- ZnSnO3, sheet, two layers, parallel, O over Zn: r²SCAN+rVV10 work function φ 5.3 eV
- Ni3GeTe2, 2D sheet, 180°-twisted bilayer, Te-on-Te stacking: MS-B86bl work function φ 4.1 eV
- Ti2PSe2, 2D sheet, 2L, parallel, top-layer Se over bottom-layer Ti: DFT (LDA) (remark: doubtful) work function φ 5.6 eV
- Ni2AsSe2, 2D sheet: rev-vdW-DF2 work function φ 5.4 eV
- SnZnS2, sheet, two layers, parallel, S over S: HISS (remark: doubtful) work function φ 3.2 eV
- GeSb2Se4, 2D sheet, bilayer, parallel stacking, Se above subsurface Se: DFT-HSE06 (remark: doubtful: the k-mesh, or the interpolation on it, may be too coarse) work function φ 5.9 eV
- SnGeTe2, 2D sheet, untwisted bilayer, Sn over deeper-lying Te: DFT-PBEsol (remark: doubtful) work function φ 4.9 eV
- PbZnSe2, sheet, two layers, parallel, Se over Se: DFT (LDA) (remark: doubtful) work function φ 2.9 eV
- InSb2Te4, 2D sheet: DFT (LDA) work function φ 4.6 eV
- Co2AsTe2, 2D sheet, bilayer, 180° twist, Te on top of Co: HISS+SOC (remark: doubtful) work function φ 5.3 eV
- FeCl2, 2D sheet, 180°-twisted bilayer, Cl-on-Cl stacking: r²SCAN+rVV10 work function φ 5.4 eV
- Mn2SSe2, sheet, two layers, parallel, Se over S: DFT (LDA) work function φ 5.3 eV
- SnAsSe3, 2D sheet: r²SCAN+D3(BJ) work function φ 5.1 eV
- Ni2SnTe2, sheet: DFT (LDA) work function φ 5.2 eV
- InSb2Se, 2D sheet, bilayer, 180° twist, Sb on top of Se: rVV10 (remark: doubtful) work function φ 5.3 eV
- NpO2F2, 2D sheet, 2L, parallel, top-layer O over bottom-layer F: r²SCAN+rVV10 (remark: doubtful) work function φ 7.6 eV
- PbSnSe2, 2D sheet, bilayer, 180° twist, Pb on top of Se: DFT (LDA) (remark: doubtful) work function φ 5.5 eV
- TaSe2, 2D sheet: DFT (LDA) work function φ 4.9 eV
- CoSe, 2D sheet: HSEsol work function φ 4.6 eV